Computed values

formula & space group & case & method & remark & result \\
\hline
C54 TiSi2 & Fddd & Ru on Ti's site & GGA-PBEsol & not checked against measurements & relaxation volume -5.5 Å³; slope of the formation energy with tensile biaxial strain in the (001) plane 93 meV/%; slope of the formation energy with tensile strain under uniaxial stress along [100] 48 meV/% \\
the gas-phase dissociative electron attachment e⁻ + Ru(N2) → Ru⁻ + N2 & - & - & r²SCAN-D4//ωB97X-D3(BJ) & not checked against measurements; an atom's spin-orbit lowering may be too small & thermochemical threshold energy at 0 K 0.12 eV \\
organosilicate glass (SiCOH) with CH2 as a quarter of its bridges (modelled as Si32C16O48H32) & - & reaction Si-C + NH3 → Si-NH2 + H-C of one molecule with one Si-C bond, at one 1.85 Å bond picked as typical, with the attacked Si bonded to 2 O and 2 C, and the leaving C to 2 H and 2 Si at angles of 110°, 110° and 111° to the bond & rev-vdW-DF2 on r²SCAN+rVV10 geometries & not checked against measurements; the glass is a bond-switching model & energy of the molecule beside the bond before it reacts (relative to the free gas and the empty glass) -0.50 eV \\
clean monoclinic ZrO2(-111) surface & - & O atom (bonded to H and C, and to Zr of the surface; donating an H bond to O) of intact adsorbed iPrOH, at a coverage of 0.75/nm² & r²SCAN ΔSCF on r²SCAN+rVV10 geometries & its lab check passed, but had no case like this & core-level O 1s binding energy (from the vacuum level of the adsorbate-free surface, calibrated to one measured line) 537.56 eV; core-level O 1s binding-energy shift (relative to the substrate's own line) 2.41 eV; initial-state part of the O 1s shift (relative to the substrate's own line) 1.16 eV; final-state (screening) part of the O 1s shift (relative to the substrate's own line) 1.25 eV \\
low-density amorphous InGaZnO4 (4.75 g/cm³) & - & O atom (bonded to 1 In and 2 Zn at 1.87 to 2.04 Å), defect-free quenched configuration #5 & r²SCAN with semicore states & such values missed their lab check; a learned potential made the glass & quadrupole coupling C_Q of ¹⁷O 5.42 MHz \\
SiC & P63mc & C vacancy at the threading edge (a-type) dislocation, 4H polytype, Burgers vector 1/3⟨11-20⟩, line along [0001], glide plane (1-100), lowest core structure found, one defect per 10.1 Å of line & HSE06 on r²SCAN geometries & not checked against measurements & most stable charge state (at the core, Fermi level at mid-gap) 0.00 e; most stable charge state (in the bulk, Fermi level at mid-gap) 2 e; transition level above the bulk valence band (+1/0, at the core) 1.03 eV; transition level above the bulk valence band (+2/+1, in the bulk) 1.64 eV; transition level above the bulk valence band (+1/0, in the bulk) 1.69 eV; transition level above the bulk valence band (0/-2, in the bulk) 2.76 eV \\
a-SiO2 (4.1 OH/nm²) & - & reaction O-H* + SiH(NMe2)3 → O-Si(NMe2)3* + H2 (first ligand exchange), 1.45 nm² surface cell & HSE06-D3(BJ)//r²SCAN+rVV10 & not checked against measurements; includes a rearrangement after desorption; one patch of a glass that a learned potential made & desorption energy of the gaseous product -0.15 eV \\
single Ag adatom on uncoated ZrN(100) & - & no chemical reaction with the support & RPBE & the same calculation in r2SCAN+rVV10 missed its lab check & binding energy against the free atom (positive if bound) 1.47 eV \\
substitutional nitrogen impurity (N_O) in an amorphous oxide of Ga and Zn in the atomic ratio 1:1 & - & at the oxygen site bound to gallium at 1.80 and 1.83 Å and to zinc at 1.95 Å before defect formation & HSE06 (relaxed in HSE06) & a learned potential made the glass; not checked against measurements, and a related check on crystals missed; one site in one model & transition level below conduction band (+1/0) 1.38 eV; transition level below conduction band (0/-1) 0.81 eV; transition level above valence band (+1/-1) 1.88 eV; transition level above valence band (+1/0) 1.59 eV; transition level above valence band (0/-1) 2.17 eV \\
amorphous Ga-Zn oxide (Ga:Zn = 1:2) & - & Zn atom (neighbours O at 1.92, 1.99 and 2.02 Å; H at 1.64 Å; nearest metal Zn at 2.90 Å; 1.64 Å from the defect) at interstitial H (charge -1; as H on metal; nearest metals Zn at 1.6 Å, Zn at 1.7 Å, Zn at 2.9 Å, Ga at 3.0 Å and Zn at 3.2 Å) & LAK ΔSCF on r²SCAN geometries & not checked against measurements; a learned potential made the glass; usually not the lowest form at this charge; without the cell's charged background, about 0.2 eV higher per unit of positive charge & core-level Zn 2p binding-energy shift (relative to its element's mean in the defect-free film) 0.27 eV \\
GaN & P63mc & (10-10) IDB*, free-hole density of 10×10²⁰ /cm³ & r²SCAN & not checked against measurements & fault energy 323 mJ/m² \\
cubic In2O3 & - & point defect N_O, ground-state structure at each charge state q & DD-r²SCAN & not checked against measurements & relaxation volume (charge 0) 2.6 Å³ \\
SrTl2 & P63/mmc & r²SCAN geometry & r²SCAN+SOC & - & ballistic conductance per area (across the (0001) plane) 0.119 ×10¹⁵ S/m²; ballistic conductance per area (across the (10-10) plane) 0.132 ×10¹⁵ S/m²; ballistic conductance per area (across the (11-20) plane) 0.133 ×10¹⁵ S/m²; ballistic conductance per area (across the (10-11) plane) 0.133 ×10¹⁵ S/m² \\
amorphous In-Ga-Zn oxide (In:Ga:Zn = 3:1:2) & - & Ga atom (bonded to 4 O at 1.83 to 1.90 Å) (the higher in coupling of 2 such), defect-free, quenched sample 7 & r²SCAN with semicore states & such values missed their lab check; a learned potential made the glass & quadrupole coupling C_Q of ⁷¹Ga 20.4 MHz \\
gas-phase dissociative ionization e⁻ + AcOtBu → CH3C(O)OC(CH3)2 + CH3⁺ + 2 e⁻ & - & parent molecule: tert-butyl acetate & r²SCAN-D4//ωB97X-D3(BJ) & - & thermochemical threshold energy at 0 K 13.45 eV \\
NbP & I41md & unsupported (100) film with a thickness of 0.67 nm, made, thickness 4 ML, temperature 300 K, current direction [010] & PBEsol on rescaled r²SCAN geometries & not checked against measurements & ballistic conductance per width 4.16 G₀/nm; ballistic conductance per cross-sectional area 0.485 ×10¹⁵ S/m²; ratio to the bulk's ballistic conductance per area 7.53; ratio to the bulk's conductivity (at the same constant relaxation time) 4.41 \\